Calculated properties

compound  space group  case  method  remark  ⁹Be hyperfine tensor principal value of least absolute size [MHz]  intermediate-magnitude principal ⁹Be hyperfine value [MHz]  principal hyperfine value of Be-9, largest in magnitude [MHz]
wurtzite GaN  P6<sub>3</sub>mc  nearest-neighbor Li<sub>Ga</sub>–Be<sub>i</sub> pair, charge +1, spin 1/2, about Cs symmetry, nucleus: Be with 3 N at 1.62 to 1.75 Å and 1 Li at 1.93 Å, part of the defect, 3.0 Å from the atom with the most spin  HSE06  -  -0.37  0.55  0.63
w-AlN  -  nearest-neighbor Be<sub>Al</sub>–Va<sub>N</sub> pair, charge -1, spin 1/2, about Cs symmetry, nucleus: Be with 3 N at 1.71 to 1.72 Å, part of the defect, 3.39 Å from the atom with the most spin  HSE06  -  -0.02  0.41  0.63
4H-SiC  P63mc  Be on Si's site next to P on Si's site, 4H polytype, charge 0, spin 1/2, on the hexagonal site of Si and the quasi-cubic site of Si, about C1 symmetry, nucleus: Be with 3 C at 1.81 to 1.87 Å, part of the defect, 2.28 Å from the atom with the most spin  HSE06  -  0.04  4.48  4.63
h-BN  P63/mmc  Be on B's site next to C on N's site, at the measured lattice, charge 0, spin 1, about C2v symmetry, nucleus: Be with 2 N at 1.51 Å and 1 C at 1.76 Å, part of the defect, 1.76 Å from the atom with the most spin  HSE06  the ground state is unsure  -2.38  -2.64  -11.7